Computed values

compound & symmetry & case & method & remark & result \\
\hline
Nb2S & No. 129 & - & PBEsol & - & ΔE_f -0.72 eV atom⁻¹ \\
BaLa3Cu2N4 & No. 38 & - & r2SCAN & - & modulus of rigidity (G) 47 GPa; modulus of elasticity 122 GPa \\
LiCo2Ni6Ga9As2 & P2/m & (001) surface, no spin & PBEsol & - & workfunction 4.55 eV \\
HoAlTeO6 & P312 & - & r²SCAN+rVV10 & 4f moments left out & magnetization M 0.00 Bohr magnetons per atom \\
Cs3Pt6Sn2Ge4 & No. 69 & - & r2SCAN & - & calculated density 8.32 g cm⁻³; E_compound − E_competing phases -7 meV/atom; cohesive energy 4.41 eV atom⁻¹; density of states at the Fermi level 0.24 per eV per atom \\
Rb3Bi2ScO6 & No. 164 & - & r2SCAN & - & bulk modulus 44 GPa \\
Ca9As2Se6 & P-31m & - & r2SCAN & - & volume 28.3 A^3/atom \\
Zr5TaSb3 & No. 71 & - & r2SCAN & - & ΔE_f -0.68 eV atom⁻¹ \\
Mg32V7MoO40 & P2/m & - & r²SCAN+U & - & ΔE_f -2.80 eV atom⁻¹ \\
Cd3W4Se8Cl6 & P312 & - & r2SCAN & - & ΔE_f -0.93 eV atom⁻¹ \\
ScMoAl & No. 62 & - & r2SCAN & - & volume 18.4 A^3/atom \\
Sn2Te5 & No. 166 & - & r²SCAN+rVV10 & - & mean specific surface energy of the Wulff polyhedron 0.28 J/m^2; percentage of total facet area from the dominant form in the equilibrium morphology 46 %; flatness of the equilibrium crystal shape 2.13; Wulff shape elongation 1; Wulff shape sphericity Ψ 0.84; energy of formation of a 5 nm nanocrystal -0.057 eV atom⁻¹ \\